rev-vdW-DF2 run on surface reaction MoNCl2(ads) → MoCl2(ads) + N(ads) on the Mo/N termination of β-Mo2N(001) (remark: the saddle has no imaginary mode on a rigid slab; an earlier saddle may be higher) finished: dTS(Mo-N), breaking bond = 3.17 Å, q_Bader(ads) at the TS = -1.55 e, ΔE_ZPE‡ for the forward reaction = -0.04 eV